DFT results

[PET-MAD-S 1.6 (machine-learned potential)] BGaAl2Sb4 (space group Cm): bulk modulus = 60 GPa
[MACE-MPA-0 (machine-learned potential)] Hf2N5TaTi2 (space group Imm2): lowest optical phonon at the zone centre (negative if imaginary) = 46.47 cm⁻¹
[r²SCAN] Ba2CoInO5 (space group Imma): largest spin moment on one atom = 2.790 μB
[MACE-MPA-0 (machine-learned potential)] ordered La5Ge1.5Si1.5 (space group P-62m) (remark: without LO-TO splitting): top optical phonon = 219 cm-1
[PBE+D3(BJ)] O2SnZn (space group P4mm): density = 5.358 g/cm³, mean distance to the nearest neighbour = 2.073 Å, lattice constant a = 3.883 Å, mean distance from the Zn site to its 4 nearest neighbours = 2.019 Å
[r²SCAN] AlGaB4N6 (space group Pm), -1% biaxial strain in the (001) plane: longest distance from N to its first shell of neighbours = 1.671 Å, strain normal to the (001) plane = 0.264 %
[B3PW91] InGaPSb (space group Pmm2), -1% biaxial strain in the (001) plane (remark: doubtful: the run may have ended in a false, metastable or unconverged electronic or spin state): computed band gap = 0.28 eV
[PBEsol] AuCoLi2Mg4 (space group R-3m), -1.2% axial strain in the [0001] direction: mean transverse strain = 0.213 %